Si-C bond scission in SiF₃-CH₃ (low-k SiCOH cluster model) by aqueous OH⁻ in the presence of N(CH₃)₄⁺, associative reaction path, 1 M etchant as a preformed complex, 3 added explicit waters by ωB97M-V/SMD//B3LYP-D4 (remark: this method missed its lab check) → Gibbs free energy of the reactant complex relative to the separated reactants at 25 °C 33.1 kJ/mol, activation free energy ΔG‡ from the isolated reactants to TS1 at 25 °C (H transfer with formation of the Si-O bond) 38.0 kJ/mol, ΔGIM relative to the sum of the isolated reactants (adduct intermediate, T = 25 °C) -54.7 kJ/mol, Gibbs energy of the second transition state relative to the separated reactants (Si-O forms, Si-C breaks and H transfer, 25 °C) 91.1 kJ/mol, Gibbs energy ΔG of the post-reactive complex relative to the reactants at infinite separation (25 °C) -155.0 kJ/mol
the aqueous cleavage of the Hf-N bond of Hf(NH2)3-NHHf(NH2)3 (a cluster model of a nitrogen-rich nitride of Hf) by water, 3 further explicit waters, in pure water, hydrolysis by ωB97M-V/C-PCM//B3LYP-D4 (remark: this method missed its lab check; includes the metal's uptake of water; the metal may hold too few waters; forms with a further bridge, which can be much lower, were left out) → Gibbs free energy of the reactant complex relative to the separated reactants at 25 °C -377.2 kJ/mol, transition-state Gibbs energy with respect to the separated reactants (Hf–N scission, 25 °C) -312.9 kJ/mol, Gibbs energy ΔG of the post-reactive complex relative to the reactants at infinite separation (25 °C) -323.9 kJ/mol
Si-N bond breaking in silicon nitride (modeled by the cluster Si(NH₂)₂F-NHSiH₃) by an aqueous etchant of HF plus HCl, associative reaction path, 1 M etchant as a preformed complex, 3 added explicit waters by ωB97M-V/SMD//B3LYP-D4 (remark: this method missed its lab check) → Gibbs free energy of the reactant complex relative to the separated reactants at 25 °C -15.3 kJ/mol, activation free energy ΔG‡ from the isolated reactants to TS1 at 25 °C (H transfer with formation of the Si-F bond) -13.3 kJ/mol, G_rel of the 1st intermediate (adduct, T = 25 °C, referenced to separated reactants) -64.0 kJ/mol, Gibbs free energy of the second transition state (H transfer) relative to the separated reactants at 25 °C -49.1 kJ/mol, G_rel of intermediate 2 (adduct, 25 °C, reference: reactants at infinite separation) -72.3 kJ/mol, free energy of the Si–O bond-forming transition state TS3 relative to the isolated reactants at 25 °C -59.5 kJ/mol
Ge–H oxidation in GeH(SiH₃)(OH)–H (SiGe model cluster) by HO₂⁻(aq), microsolvated by 3 additional H2O, c(etchant) = 1 mol/L, oxidation in multiple steps by ωB97M-V/C-PCM//B3LYP-D4 (remark: this method missed its lab check) → Gibbs free energy of the reactant complex relative to the separated reactants at 25 °C 4.8 kJ/mol, ΔGIM relative to the sum of the isolated reactants (adduct intermediate, T = 25 °C) 8.2 kJ/mol, Gibbs energy ΔG of the post-reactive complex relative to the reactants at infinite separation (25 °C) -365.7 kJ/mol
Si–O bond cleavage in SiH₃–OSiH₃ (HSQ cluster model) by OH⁻ in aqueous solution, microsolvated by 3 extra waters, 1 mol/L etchant, associative route by ωB97M-V/C-PCM//B3LYP-D4 (remark: this method missed its lab check) → Gibbs free energy of the reactant complex relative to the separated reactants at 25 °C 42.5 kJ/mol, ΔGIM relative to the sum of the isolated reactants (adduct intermediate, T = 25 °C) -0.1 kJ/mol, Gibbs energy at 25 °C of the second transition state, where the silicon–oxygen bond breaks, referenced to infinitely separated reactants 16.9 kJ/mol, Gibbs energy ΔG of the post-reactive complex relative to the reactants at infinite separation (25 °C) -7.8 kJ/mol
the aqueous cleavage of the P-O bond of PO(OH)2-OPO(OH)2 (a cluster model of phosphosilicate glass) by acid hydrolysis with H3O⁺, 3 further explicit waters, etchant at 1 mol/L, associative path by PBE0-D3(BJ)/SMD//B3LYP-D4 (remark: this method missed its lab check; probably too high, as the hydronium must stay beside the bond) → Gibbs free energy of the reactant complex relative to the separated reactants at 25 °C -18.3 kJ/mol, ΔGIM relative to the sum of the isolated reactants (adduct intermediate, T = 25 °C) 71.5 kJ/mol, relative Gibbs energy of TS2 at 25 °C (P-O cleavage and 3 H transfers, separated reactants set to zero) 68.6 kJ/mol, Gibbs energy ΔG of the post-reactive complex relative to the reactants at infinite separation (25 °C) -32.6 kJ/mol
the aqueous cleavage of the Si-O bond of Si(CH3)(OH)2-OSiH3 (a cluster model of a low-k organosilicate) by HF with acetic acid, 3 further explicit waters, etchant at 1 mol/L, its parts already together, associative path by ωB97M-V/C-PCM//B3LYP-D4 (remark: this method missed its lab check) → Gibbs free energy of the reactant complex relative to the separated reactants at 25 °C 21.4 kJ/mol, relative Gibbs energy of TS1 (Si-F formation, 25 °C, separated reactants taken as zero) 67.1 kJ/mol, G_rel of the 1st intermediate (adduct, T = 25 °C, referenced to separated reactants) 57.4 kJ/mol, G_rel of intermediate 2 (adduct, 25 °C, reference: reactants at infinite separation) 28.3 kJ/mol, TS3 free energy relative to infinitely separated reactants (Si–O scission with 2 H transfers, T = 25 °C) 53.6 kJ/mol, Gibbs energy ΔG of the post-reactive complex relative to the reactants at infinite separation (25 °C) 11.4 kJ/mol
aqueous cleavage of the Si-O bond of SiF3-OSO2OH (a cluster model of SiO2 in sulfuric acid) by HF, microsolvated by 3 extra waters, 1 mol/L etchant, associative route by LC-ωPBE-D3(BJ)/SMD//B3LYP-D4 (remark: this method missed its lab check) → Gibbs free energy of the reactant complex relative to the separated reactants at 25 °C -38.5 kJ/mol, relative Gibbs free energy of TS1 (Si-F bond forming and 2 H transfers, 25 °C, separated reactants set to zero) -18.0 kJ/mol, ΔGIM relative to the sum of the isolated reactants (adduct intermediate, T = 25 °C) -57.8 kJ/mol, Gibbs energy ΔG of the post-reactive complex relative to the reactants at infinite separation (25 °C) -56.5 kJ/mol